First-principles data

The (10-11) surface of Ca5La (space group P-6m2) was studied in r2SCAN, where its surface energy σ equals 0.57 J/m^2.
Ni4ThDy (111) (space group F-43m, #216) (spin-unpolarized) was studied in r2SCAN (remark: perhaps lowered by a distortion), where its surface energy σ equals 1.19 J/m^2.
Cu2TeS (012) (space group Pca21, #29) was studied in r2SCAN, where its surface energy σ equals 0.28 J/m^2.
The (110) surface of MnNb2O6 (space group Pbcn) was studied in r2SCAN, where its surface energy σ equals 1.01 J/m^2.
Within r2SCAN, the (110) surface of TiAu4 (space group I4/m) is found to have a surface energy σ of 1.31 J/m^2.
Within r2SCAN, the (211) surface of Ca4Al6O13 (space group I-43m) is found to have a surface energy σ of 1.45 J/m^2.
SrOHCl (10-13) (space group P63mc, #186) was studied in r2SCAN, where its surface energy σ equals 0.48 J/m^2.
Bi4SnPo7 (10-14) (space group P-3m1, #164) was studied in r2SCAN+rVV10, where its surface energy σ equals 0.40 J/m^2.
The (111) surface of calcium ferrite-type CaAl2O4 (space group Pnma) was studied in r2SCAN, where its surface energy σ equals 1.66 J/m^2.
The (101) surface of BeAl2SiN4 (space group I-42m) was studied in r2SCAN, where its surface energy σ equals 3.06 J/m^2.
Pd5P (111) (space group C2/m, #12) was studied in r2SCAN, where its surface energy σ equals 1.43 J/m^2.
Within r2SCAN, Ni4Co4Fe (110) (space group I4/mmm, #139) is found to have a surface energy σ of 2.47 J/m^2.
Within r2SCAN, BeMgSi2As4 (102) (space group I-4, #82) is found to have a surface energy σ of 0.81 J/m^2.
Within r2SCAN, the (105) surface of Fe3Ni2 (space group P4/mmm) is found to have a surface energy σ of 2.36 J/m^2.
The (11-1) surface of MgSiAsP (space group Cc) was studied in r2SCAN+rVV10, where its surface energy σ equals 1.03 J/m^2.
Within r2SCAN, Au2Ni4Si7 (20-1) (space group C2/m, #12) (spin-unpolarized) is found to have a surface energy σ of 1.49 J/m^2.
YSb3S6 (100) (space group P21/m, #11) was studied in r2SCAN (remark: perhaps lowered by a distortion), where its surface energy σ equals 0.14 J/m^2.
Ga4Ir2Mn (01-18) (space group R-3m, #166) was studied in r2SCAN, where its surface energy σ equals 1.36 J/m^2.
Within r2SCAN, MgAs2O6 (10-12) (space group P-31m, #162) is found to have a surface energy σ of 0.92 J/m^2.
Ca3PBr3 (210) (space group Pm-3m, #221) was studied in r2SCAN+rVV10, where its surface energy σ equals 0.66 J/m^2.
The (310) surface of Cu2HgSe2S (space group Cmc21) was studied in r2SCAN, where its surface energy σ equals 0.35 J/m^2.
FeLi3Si2O7 (10-10) (space group P63, #173) was studied in r2SCAN (remark: may be polar), where its surface energy σ equals 0.94 J/m^2.
Zn6Ni6Ce (010) (space group Immm, #71) (spin-unpolarized) was studied in r2SCAN, where its surface energy σ equals 1.46 J/m^2.
SnCaSe2 (001) (space group P4/mmm, #123) was studied in r2SCAN+rVV10, where its surface energy σ equals 0.46 J/m^2.